## Lu2Ge2O7 (space group C2/m, no. 12), point defect V_Lu^0, supercell size: 33 atoms
LDA results
net spin moment of the cell: 3 μB
largest spin moment on one atom: 0.297 μB

## Pb4O2SBr2 (space group C2/m, no. 12), ultrathin sheet, 2-layer-thick film
HSE06 results
computed smallest direct gap: 2.737 eV
hole mass (harmonic mean over directions): 0.997 m_e

## LiRuBi2O6 (space group R3, no. 146)
HSE06 results
remark: not the ground state
computed widest gap near the Fermi level: 1.486 eV
computed gap between filled and empty levels: 1.486 eV
largest spin moment on one atom: 2.075 μB

## L12 AuCu3 (space group Pm-3m, no. 221), point defect Co_Cu, 1 of 24 replaced
MACE-MPA-0 (machine-learned potential) results
substitution energy: 0.77 eV